According to r2SCAN+SOC, free carriers (electrons) in yttrium borate (Cmcm) has a thermopower at 600 K for a doping level of 1e+18 cm⁻³ of -731 μV/K, a thermopower at 600 K for a doping level of 1e+19 cm⁻³ of -533 μV/K, a thermopower at 600 K for a doping level of 1e+20 cm⁻³ of -335 μV/K and a thermopower at 600 K for a doping level of 1e+21 cm⁻³ of -151 μV/K.